[DFT (r2SCAN)] Nb5Co4Ge in P2/c: formation energy from the elements = -0.19 eV atom⁻¹
[DFT (r2SCAN)] D03 Ta3W: total magnetic moment per atom = 0.00 Bohr magnetons per atom